Simulation summary

1. ZnCePN (R-3m, #166): DFT (r2SCAN) elastic stiffness C11 196 GPa, elastic stiffness C12 79.3 GPa, elastic stiffness C13 55.7 GPa, elastic stiffness C33 175 GPa, elastic stiffness C44 50.0 GPa, elastic stiffness C14 1.5 GPa
2. Rb3InS3 (rubidium indium sulfide) (C2/m, #12): r²SCAN+rVV10 elastic stiffness C11 46.4 GPa, elastic stiffness C12 10.0 GPa, elastic stiffness C13 20.7 GPa, elastic stiffness C22 27.8 GPa, elastic stiffness C23 16.9 GPa, elastic stiffness C33 31.7 GPa
3. HoRh6Ge4 (P-6m2): DFT (r2SCAN) elastic stiffness C11 303 GPa, elastic stiffness C12 138 GPa, elastic stiffness C13 158 GPa, elastic stiffness C33 276 GPa, elastic stiffness C44 95.8 GPa
4. Fe2Ga (Pnma): DFT (r2SCAN) elastic stiffness C11 244 GPa, elastic stiffness C12 133 GPa, elastic stiffness C13 59.6 GPa, elastic stiffness C22 152 GPa, elastic stiffness C23 163 GPa, elastic stiffness C33 223 GPa